Simulation summary

Within r2SCAN meta-GGA, N substituting for O (next to 4 Ga) in CuGa5O8 (space group F-43m) (1 in 16) is found to have a density of states within about 0.4 eV of the Fermi energy of 0.161 states/eV per atom, a spin polarization near the Fermi level of -89.14 %, a M$_{tot}$ per cell of 1 Bohr magnetons and a highest spin magnetic moment among all atomic sites of 0.420 Bohr magnetons.
Within HSE06 hybrid DFT, a neutral vacant O site (Va$_{\mathrm{O}}$) (site 4 of 6) in CuGaO$_8$Sn$_3$ (space group Cm, monoclinic) (26-atom supercell) is found to have a density of states within about 0.4 eV of the Fermi energy of 0.002 states/eV per atom.
Within r2SCAN+SOC, a neutral vacant As site (Va$_{\mathrm{As}}$) in AsC$_2$InTa$_4$ (space group P$\bar{6}$m2, hexagonal) (32-atom supercell) is found to have a density of states within about 0.4 eV of the Fermi energy of 0.381 states/eV per atom.
Ag$_7$Cu$_2$ (space group R$\bar{3}$, rhombohedral) was studied in DFT (PBEsol) (remark: doubtful), where its density of states within about 0.4 eV of the Fermi energy equals 0.242 states/eV per atom.
A neutral Hf vacancy (14-fold site) in Hf3Co (space group Cmcm) (24-atom cell) was studied in r2SCAN+rVV10, where its density of states within about 0.4 eV of the Fermi energy equals 1.073 states/eV per atom.
InZr$_2$ (space group Cmcm, orthorhombic) was studied in N12, where its density of states within about 0.4 eV of the Fermi energy equals 1.031 states/eV per atom.
Within HISS, Pt substituting for Pd (Pt$_{\mathrm{Pd}}$) (next to 6 Au, 2 Cr and 4 Pd) in Au$_2$CrPd$_3$ (space group P2/m, monoclinic) (1 of 12 replaced) is found to have a density of states within about 0.4 eV of the Fermi energy of 0.218 states/eV per atom, a M$_{tot}$ per cell of 0.000 Bohr magnetons and a highest spin magnetic moment among all atomic sites of 3.684 Bohr magnetons.
Pb substituting for Ag (Pb$_{\mathrm{Ag}}$) (site 1 of 7) in Ag$_7$Au$_3$In$_2$ (space group P3m1, trigonal) (1 of 28 replaced) was studied in N12 (remark: doubtful: the cells may differ in a second way, such as a distortion that only some of them made, so their differences needn't come from the stated change), where its density of states within about 0.4 eV of the Fermi energy equals 0.328 states/eV per atom.
Within r2SCAN+rVV10, a neutral Ti self-interstitial (Ti$_{\mathrm{i}}$) in Se$_3$Ti$_2$ (space group P2$_1$/m, monoclinic) (30-atom supercell) is found to have a density of states within about 0.4 eV of the Fermi energy of 0.726 states/eV per atom.
Within r2SCAN meta-GGA, Se substituting for Bi (Se$_{\mathrm{Bi}}$) in BiCu$_2$O$_4$ (space group C2/c, monoclinic) (1 of 4 replaced) is found to have a density of states within about 0.4 eV of the Fermi energy of 0.221 states/eV per atom, a spin polarization near the Fermi level of 33.85 %, a M$_{tot}$ per cell of 4.887 Bohr magnetons and a highest spin magnetic moment among all atomic sites of 0.613 Bohr magnetons.
Within MS-B86bl, Ca$_2$Pt$_3$RuSi$_4$ (space group P$\bar{4}$m2, tetragonal) is found to have a density of states within about 0.4 eV of the Fermi energy of 0.368 states/eV per atom.
Within r2SCAN+D3(BJ), Nb$_4$S$_7$Se (space group P3m1, trigonal) is found to have a density of states within about 0.4 eV of the Fermi energy of 0.516 states/eV per atom and an energy of mixing ΔE$_{mix}$ (reference states: NbSe$_2$ and NbS$_2$, both in space group P$\bar{3}$m1) of 0.428 meV atom⁻¹.
Within DFT (PBEsol), a neutral Pd-on-Zn antisite defect (Pd$_{\mathrm{Zn}}$) in Ir$_2$PdSc$_4$Zn (space group R$\bar{3}$m, rhombohedral) (32-atom supercell) is found to have a density of states within about 0.4 eV of the Fermi energy of 0.548 states/eV per atom.
Zr substituting for Ta (Zr$_{\mathrm{Ta}}$) (site 1 of 2) in AsC$_2$SnTa$_4$ (space group P$\bar{6}$m2, hexagonal) (1 of 16 replaced) was studied in r2SCAN meta-GGA, where its density of states within about 0.4 eV of the Fermi energy equals 0.378 states/eV per atom.
A neutral vacant Mg site (Va$_{\mathrm{Mg}}$) in CuMg$_2$Y$_2$ (space group C2/c, monoclinic) (30-atom supercell) was studied in SG4, where its density of states within about 0.4 eV of the Fermi energy equals 0.908 states/eV per atom.
Pt substituting for Cu (Pt$_{\mathrm{Cu}}$) (next to 10 Cu and 2 Ti) in Cu$_8$Ti (space group I4/mmm, tetragonal) (1 of 24 replaced) was studied in DFT (PBEsol), where its density of states within about 0.4 eV of the Fermi energy equals 0.614 states/eV per atom.
Within MS1, Sc substituting for Ni in L12 Ni3Ge (space group Pm-3m) (1 in 24) is found to have a density of states within about 0.4 eV of the Fermi energy of 0.605 states/eV per atom.
Within DFT (PBEsol), a neutral Sn interstitial in Zr6PdSn2 (space group P31m) (27-atom cell) is found to have a density of states within about 0.4 eV of the Fermi energy of 0.831 states/eV per atom.
Bi substituting for Hf (Bi$_{\mathrm{Hf}}$) (next to 2 S, 1 Se and 3 Te) in Hf$_3$S$_2$SeTe$_3$ (space group Cm, monoclinic) (1 of 9 replaced) was studied in HSEsol, where its density of states within about 0.4 eV of the Fermi energy equals 0.158 states/eV per atom.
Within DFT (PBEsol), a neutral Mn vacancy in YMnGe (space group Pnma) (24-atom cell) is found to have a density of states within about 0.4 eV of the Fermi energy of 0.767 states/eV per atom, a spin polarization near the Fermi level of -6.06 %, a M$_{tot}$ per cell of 3.195 Bohr magnetons and a highest spin magnetic moment among all atomic sites of 3.131 Bohr magnetons.
Al$_3$Hf$_3$NiPt$_2$ (space group P31m, trigonal) was studied in r2SCAN meta-GGA, where its density of states within about 0.4 eV of the Fermi energy equals 0.325 states/eV per atom.
Zr substituting for Ti (Zr$_{\mathrm{Ti}}$) in InTi$_2$ (space group I4/mmm, tetragonal) (1 of 18 replaced) was studied in mBEEF, where its density of states within about 0.4 eV of the Fermi energy equals 0.829 states/eV per atom.
A neutral vacant Y site (Va$_{\mathrm{Y}}$) in CuSiY (space group P4/nmm, tetragonal) (24-atom supercell) was studied in DFT-LDA, where its density of states within about 0.4 eV of the Fermi energy equals 0.442 states/eV per atom.
Ge substituting for C in Nb2C (space group Pnma) (1 in 8) was studied in HSE06 hybrid DFT, where its density of states within about 0.4 eV of the Fermi energy equals 0.289 states/eV per atom.